First-principles data

intermetallic PdAuAg₄ (0 1 0) surface (C2/m), slab thickness = 8.1 Å
functional: DFT (PBEsol)
density of states within about 0.2 eV of the Fermi level: 0.279 states/eV per atom